Relaxed structures from a DFT study of an In vacancy near the interface of pseudomorphic In0.5Ga0.5As on InP(001)

They can include metastable forms and reference structures, such as a clean host or a free molecule. Learned potentials proposed many of the starting structures, and made any amorphous part.

A periodic cell (As112Ga48In143P80, charge -3), relaxed in HSE06:
383
Lattice="11.8138 11.8138 0 -11.8138 11.8138 0 0 0 35.5036" pbc="T T T"
As -1.536 1.568 0.743
As 1.535 4.339 0.743
As -7.443 7.475 0.744
As -1.536 7.475 0.744
As 4.372 7.476 0.743
As -4.372 10.246 0.743
As 1.535 10.246 0.744
As 7.441 10.246 0.743
As -7.442 13.382 0.743
As -1.535 13.383 0.744
As 4.371 13.382 0.744
As -4.372 16.153 0.743
As 1.534 16.153 0.744
As 7.441 16.153 0.744
As -1.536 19.289 0.743
As 1.534 22.06 0.743
In -0.001 0 2.181
Ga -2.954 2.953 2.23
Ga 2.953 2.954 2.229
In -5.908 5.907 2.181
In 0 5.907 2.18
In 5.906 5.907 2.181
Ga -8.861 8.861 2.23
Ga -2.954 8.861 2.229
Ga 2.953 8.861 2.23
Ga 8.86 8.861 2.229
In -5.908 11.814 2.18
In 0 11.814 2.181
In 5.907 11.814 2.181
Ga -2.954 14.768 2.23
Ga 2.953 14.768 2.23
In -0.001 17.721 2.181
As -1.597 4.453 3.675
As 4.309 4.453 3.675
As -4.31 7.362 3.675
As 1.596 7.361 3.675
As -7.504 10.36 3.675
As -1.598 10.36 3.675
As 4.31 10.359 3.675
As 10.216 10.36 3.675
As -10.217 13.268 3.675
As -4.311 13.268 3.675
As 1.596 13.268 3.675
As 7.504 13.268 3.675
As -1.598 16.267 3.675
As 4.309 16.267 3.675
As -4.31 19.175 3.675
As 1.596 19.176 3.675
In 0 2.954 5.129
In -5.907 8.861 5.128
In -0.001 8.86 5.128
In 5.907 8.861 5.13
In -5.908 14.768 5.129
In -0.001 14.768 5.129
In 5.906 14.767 5.129
In -0.001 20.675 5.13
Ga -2.954 5.907 5.168
Ga 2.953 5.907 5.168
Ga -8.861 11.814 5.168
Ga -2.954 11.814 5.168
Ga 2.953 11.814 5.168
Ga 8.86 11.814 5.169
Ga -2.954 17.721 5.169
Ga 2.953 17.721 5.168
As -4.323 4.425 6.615
As 1.584 4.424 6.617
As -1.585 7.39 6.617
As 4.323 7.389 6.617
As -10.231 10.332 6.617
As -4.323 10.331 6.617
As 1.583 10.331 6.616
As 7.491 10.331 6.617
As -7.492 13.297 6.617
As -1.585 13.297 6.615
As 4.323 13.296 6.616
As 10.23 13.297 6.617
As -4.324 16.238 6.617
As 1.583 16.238 6.616
As -1.585 19.204 6.617
As 4.322 19.205 6.616
In -0.002 0 8.099
Ga -2.955 2.954 8.093
Ga 2.953 2.954 8.095
In -5.907 5.907 8.095
In 0 5.907 8.097
In 5.908 5.909 8.099
Ga -8.862 8.86 8.093
Ga -2.954 8.861 8.094
Ga 2.954 8.861 8.093
Ga 8.86 8.861 8.097
In -5.908 11.814 8.097
In -0.001 11.815 8.095
In 5.907 11.814 8.097
Ga -2.954 14.767 8.093
Ga 2.953 14.768 8.092
In -0.001 17.721 8.097
As -1.592 4.428 9.559
As 4.316 4.428 9.56
As -4.318 7.388 9.559
As 1.592 7.386 9.559
As -7.501 10.336 9.559
As -1.589 10.333 9.559
As 4.316 10.333 9.558
As 10.221 10.336 9.561
As -10.223 13.293 9.56
As -4.317 13.293 9.559
As 1.59 13.293 9.557
As 7.499 13.293 9.557
As -1.593 16.242 9.558
As 4.315 16.242 9.557
As -4.315 19.2 9.561
As 1.589 19.202 9.558
In -0.004 2.951 11.045
Ga -2.956 5.908 11.035
Ga 2.957 5.911 11.04
In -5.915 8.858 11.044
In 0.007 8.863 11.044
In 5.91 8.864 11.047
Ga -8.865 11.811 11.04
Ga -2.952 11.814 11.035
Ga 2.955 11.816 11.034
Ga 8.855 11.813 11.042
In -5.904 14.771 11.045
In 0 14.769 11.04
In 5.906 14.766 11.04
Ga -2.95 17.723 11.042
Ga 2.951 17.72 11.034
In -0.004 20.672 11.047
As -4.323 4.442 12.498
As 1.585 4.44 12.499
As -1.581 7.373 12.5
As 4.329 7.371 12.504
As -4.327 10.349 12.5
As 1.595 10.346 12.506
As 7.493 10.347 12.505
As -10.237 10.351 12.504
As -7.493 13.282 12.499
As -1.585 13.28 12.498
As 4.324 13.277 12.498
As 10.23 13.278 12.503
As -4.324 16.258 12.503
As 1.581 16.258 12.498
As -1.587 19.189 12.504
As 4.311 19.189 12.505
Ga 2.953 14.768 13.95
Ga 2.953 2.954 13.964
In 0.005 5.907 14.008
In 5.928 5.928 14.025
Ga -2.954 8.861 13.953
Ga 2.979 8.868 13.971
Ga 8.86 8.861 13.985
In -5.913 11.815 14.008
In 0.007 11.819 14
In 5.907 11.812 14.013
In 11.792 11.794 14.025
Ga -2.946 14.777 13.961
Ga 8.852 14.759 13.961
In -0.001 17.724 14.013
In 5.898 17.716 14
Ga 2.927 20.667 13.972
As -1.593 4.4 15.437
As 4.315 4.409 15.435
As -4.313 7.408 15.434
As 1.609 7.408 15.438
As -7.517 10.314 15.438
As -1.595 10.313 15.434
As -10.223 13.313 15.435
As -4.315 13.322 15.437
As 1.603 13.316 15.44
As 7.51 13.307 15.442
As -1.605 16.229 15.442
As 4.302 16.219 15.44
As 4.347 10.291 15.466
As 10.205 10.312 15.461
As -4.299 19.223 15.461
As 1.559 19.245 15.466
Ga -2.958 5.897 16.881
Ga 2.988 5.928 16.901
In -5.921 8.857 16.934
In 0.013 8.865 16.934
Ga -8.896 11.794 16.902
Ga -2.95 11.824 16.88
Ga 2.983 11.816 16.875
In 5.9 14.747 16.928
In 0.006 14.788 16.928
Ga 2.923 17.72 16.875
In -0.012 2.933 16.956
In 6.034 8.951 17.034
Ga 8.758 11.736 16.956
In -5.896 14.789 16.956
Ga -2.852 17.8 16.957
In -0.129 20.584 17.034
As 1.545 4.523 18.348
As -7.453 13.198 18.348
As -4.37 4.509 18.357
As -1.531 7.289 18.354
As 4.433 7.295 18.352
As -10.341 10.426 18.352
As -4.377 10.433 18.354
As 1.554 10.427 18.357
As -1.538 13.212 18.357
As 4.401 13.168 18.38
As 10.28 13.162 18.351
As -4.374 16.374 18.352
As 1.505 16.368 18.38
As 4.352 19.108 18.357
As 7.728 10.206 18.553
As -1.822 19.33 18.554
In 2.953 2.954 19.922
In -2.954 8.861 19.906
In 3.007 8.855 19.902
In 6.04 11.695 19.858
In 0.009 11.821 19.944
In 8.868 14.725 19.905
In -2.962 14.811 19.905
In 2.953 14.768 19.887
In 5.897 17.714 19.944
In -0.135 17.84 19.858
In 2.899 20.681 19.902
In 0.012 5.9 19.96
In 11.726 11.733 20.044
In -5.92 11.821 19.96
In -5.82 17.802 20.045
P 7.541 7.562 21.241
P -1.634 21.973 21.241
P 1.459 1.488 21.389
P -1.469 4.402 21.399
P -4.44 7.403 21.401
P 1.487 7.407 21.397
P -7.395 10.315 21.397
P -1.467 10.319 21.401
P 4.483 10.311 21.392
P -4.438 13.32 21.399
P 1.476 13.315 21.404
P 7.386 13.277 21.396
P -7.366 16.233 21.39
P 4.431 16.221 21.404
P -1.48 16.258 21.397
P 1.423 19.224 21.392
In -2.951 5.898 22.846
In 5.995 8.771 22.803
In 8.942 11.728 22.768
In -2.956 11.824 22.846
In 2.988 11.798 22.817
In 2.918 17.738 22.817
In -3.035 17.807 22.768
In -0.088 20.765 22.804
In 0.002 2.936 22.892
In 2.973 5.904 22.854
In -5.921 8.863 22.882
In 0.014 8.859 22.882
In -8.88 11.818 22.854
In 5.922 14.74 22.858
In -5.91 14.785 22.892
In -0.016 14.795 22.858
P -4.429 4.43 24.339
P 1.482 4.438 24.346
P -1.48 7.377 24.343
P 4.438 7.387 24.336
P -4.428 10.344 24.343
P 1.494 10.35 24.337
P 7.392 10.338 24.312
P -7.39 13.284 24.346
P -1.478 13.292 24.339
P 4.429 13.28 24.34
P 10.32 13.271 24.335
P -4.414 16.264 24.335
P 1.477 16.255 24.34
P -1.486 19.197 24.312
P 4.412 19.185 24.337
P 1.468 22.148 24.337
In -0.001 0.001 25.795
In 2.953 2.954 25.811
In 0.003 5.905 25.811
In 5.907 5.906 25.795
In -2.954 8.861 25.806
In 2.966 8.856 25.796
In 8.86 8.861 25.77
In -5.911 11.817 25.811
In 0.005 11.817 25.796
In 5.927 11.793 25.777
In -2.958 14.78 25.797
In 2.953 14.768 25.79
In 8.865 14.755 25.797
In -0.021 17.742 25.777
In 5.901 17.718 25.796
In 2.94 20.679 25.796
P 1.473 1.476 27.293
P -1.479 4.429 27.289
P 4.433 4.432 27.293
P -4.435 7.381 27.286
P 1.477 7.388 27.289
P 7.385 7.386 27.281
P -7.385 10.334 27.29
P -1.473 10.34 27.286
P 4.436 10.341 27.284
P 10.335 10.335 27.281
P -4.428 13.292 27.289
P 1.477 13.293 27.286
P 7.379 13.286 27.284
P -1.473 16.249 27.284
P 4.429 16.242 27.286
P 1.47 19.194 27.284
In 5.91 8.858 28.744
In 2.957 11.813 28.747
In 8.862 11.811 28.744
In -0.002 14.772 28.746
In 5.908 14.763 28.746
In -2.956 17.724 28.744
In 2.949 17.722 28.747
In -0.004 20.677 28.744
In -0.001 2.953 28.754
In -2.955 5.906 28.753
In 2.954 5.908 28.754
In -5.909 8.86 28.753
In 0.001 8.861 28.753
In -8.862 11.814 28.754
In -2.953 11.815 28.753
In -5.907 14.768 28.754
P -1.484 1.483 30.236
P 1.48 4.425 30.239
P -7.39 7.389 30.236
P -1.484 7.392 30.238
P 4.426 7.393 30.236
P -4.424 10.329 30.238
P 1.483 10.333 30.236
P 7.388 10.331 30.234
P -7.388 13.297 30.239
P -1.48 13.299 30.236
P 4.425 13.298 30.236
P -4.423 16.238 30.236
P 1.482 16.237 30.236
P 7.386 16.236 30.236
P -1.482 19.205 30.234
P 1.48 22.142 30.236
In -0.001 0 31.684
In -2.954 2.953 31.721
In 2.953 2.954 31.723
In -5.908 5.906 31.686
In -0.001 5.908 31.687
In 5.907 5.908 31.684
In -8.862 8.86 31.721
In -2.954 8.861 31.725
In 2.954 8.861 31.721
In 8.86 8.861 31.718
In -5.907 11.814 31.687
In 0.001 11.815 31.686
In 5.908 11.813 31.683
In -2.953 14.768 31.721
In 2.953 14.768 31.721
In -0.002 17.722 31.683
P -1.472 4.452 33.188
P 4.436 4.452 33.188
P -4.437 7.362 33.189
P 1.47 7.364 33.188
P -7.378 10.357 33.188
P -1.47 10.359 33.189
P 4.436 10.359 33.188
P 10.342 10.358 33.187
P -10.344 13.269 33.188
P -4.435 13.27 33.188
P 1.471 13.27 33.189
P 7.376 13.269 33.188
P -1.47 16.266 33.188
P 4.435 16.265 33.189
P -4.436 19.177 33.187
P 1.47 19.176 33.188
In -0.001 2.954 34.638
In -5.908 8.86 34.639
In 0 8.861 34.639
In 5.907 8.861 34.638
In -5.907 14.768 34.638
In 0 14.768 34.639
In 5.906 14.767 34.639
In -0.001 20.675 34.638
In -2.954 5.907 34.685
In 2.953 5.908 34.684
In -8.861 11.814 34.684
In -2.953 11.814 34.685
In 2.954 11.814 34.685
In 8.86 11.814 34.684
In -2.954 17.721 34.683
In 2.952 17.721 34.685
